Simulation summary

| compound | space group | case | method | result |
|---|---|---|---|---|
| WHfN$_{2}$ | P-6m2 | +3% strain along [1-100], no Poisson relaxation | DFT (r2SCAN) | mean nearest-neighbour distance 2.210 Å; shortest W nearest-neighbour distance 2.185 Å; d$_{max}$ from W to its first coordination shell 2.291 Å |
| NiAs-type FeS | P6$_{3}$/mmc | lattice parameters set to FeSe values | DFT (PBEsol) | mean nearest-neighbour distance 2.467 Å; average nearest-neighbor distance at the 6-coordinate S site 2.480 Å |
| MnH2O2 | P-3m1, trigonal | at the lattice parameters of MgH2O2 | r2SCAN+rVV10 | mean nearest-neighbour distance 1.201 Å; average nearest-neighbor distance at the 6-coordinate Mn site 2.133 Å |
| ReMo$_{2}$S$_{5}$Se | - | 2D slab, in-plane strain: -0.8%, biaxial | DFT (PBE) | mean nearest-neighbour distance 2.409 Å; height difference Δz between the highest and lowest atoms 3.273 Å; shortest Se nearest-neighbour distance 2.545 Å; d$_{max}$ from Se to its first coordination shell 2.547 Å |
| ordered Cd$_{0.5}$Zn$_{0.5}$Se | P3m1 | lattice parameters set to CdZnS$_{2}$ values | DFT (PBE) | mean nearest-neighbour distance 2.423 Å; average nearest-neighbor distance at the 4-coordinate Se site 2.470 Å |
| ordered Ba$_{0.5}$Sr$_{0.5}$Hf$_{0.5}$Ti$_{0.5}$O$_{3}$ | Pmmm | -3% strain along [001], no Poisson relaxation | DFT (PBEsol) | mean nearest-neighbour distance 2.122 Å; shortest O nearest-neighbour distance 1.924 Å; d$_{max}$ from O to its first coordination shell 2.039 Å |
| ordered Sc$_{0.5}$In$_{0.5}$N | Cm | -2.25% strain along [010], no Poisson relaxation | DFT (PBE) | mean nearest-neighbour distance 2.259 Å; shortest In nearest-neighbour distance 2.305 Å; d$_{max}$ from In to its first coordination shell 2.355 Å |
| SnPb$_{2}$I$_{6}$ | P3m1 | +4.5% biaxial strain parallel to (0001), zero out-of-plane strain | rev-vdW-DF2 | mean nearest-neighbour distance 3.277 Å; shortest Sn nearest-neighbour distance 3.255 Å; d$_{max}$ from Sn to its first coordination shell 3.255 Å |
| K5Sr2Bi3 | I4/mmm | on the lattice of Rb5Sr2Bi3 | DFT (r2SCAN) | mean nearest-neighbour distance 3.701 Å; average distance from the K site to its first coordination shell 4.021 Å |
| PtNiGeSi | Pm | +2.4% biaxial strain in the (001) plane, other dimensions held | DFT (PBE) | mean nearest-neighbour distance 2.410 Å; shortest Pt nearest-neighbour distance 2.454 Å; d$_{max}$ from Pt to its first coordination shell 3.028 Å |
| AlGaIn2N6Sc2 | Pm, #6 | +1% (010) biaxial strain, out-of-plane dimension fixed | DFT (PBE) | mean nearest-neighbour distance 2.193 Å; shortest Sc nearest-neighbour distance 2.194 Å; d$_{max}$ from Sc to its first coordination shell 2.393 Å |
| SnPbTe$_{2}$ | Pmma | +1% biaxial strain parallel to (001), zero out-of-plane strain | DFT (r2SCAN) | mean nearest-neighbour distance 3.250 Å; shortest Sn nearest-neighbour distance 3.226 Å; d$_{max}$ from Sn to its first coordination shell 3.252 Å |